DFT results

1. bare (110)-oriented In0.5Ga0.5As substrate, etch step COF2(g) → COF (on 1 As) + F (on 1 In) (COF2 breaking its C-F bond), 1.46 nm² cell: r²SCAN+rVV10 (remark: the alloy is an ordered stand-in; the saddle covers only a later part of the step) scissile F–C bond length in the transition structure 1.69 Å